formula & case & method & remark & result \\
\hline
C-for-O substitution with extra H near the interface of a-SiO₂ capping a-InGaZnO₄ (model 2) & 3.4 Å into the amorphous InGaZnO4 from interface 2 & r²SCAN & one site in one model; includes a wider rearrangement of the stack; its depth differs with its charge; the passivant doesn't stay bonded at the defect; an unsure charge correction; not checked against measurements & dissociation energy for release of a free H atom, EF = E_CBM of a-InGaZnO₄ 2.73 eV \\
O dangling bond (backed by one Si) with added H near the interface of SiO2 on 3C-SiC(001) & 3.6 Å into the amorphous SiO2 from interface 1 & HISS & one site in one model; its depth differs with its charge; a lower structure may be missing; the same calculation in HSE06 missed its lab check & binding energy (positive if bound) relative to a free H atom (Fermi level at the CBM of 3C-SiC) 4.59 eV \\